Simulation summary

ScNi6AsP3 (space group P-6m2) (+1.2% uniaxial strain along [0001]) was studied in r2SCAN, where its N(E) within ~0.4 eV of EF equals 0.515 states/eV per atom. Within PBEsol+D3(BJ), Ag2Ga2Se3Te (space group P3m1) is found to have a N(E) within ~0.4 eV of EF of 0.510 states/eV per atom. Within LDA, Ta2Mo4CN5 (space group P3m1) (+2% biaxial strain in the (0001) plane, other dimensions held) is found to have a N(E) within ~0.4 eV of EF of 0.411 states/eV per atom. Nb2AsP (space group Cm) was studied in TPSS, where its N(E) within ~0.4 eV of EF equals 0.278 states/eV per atom.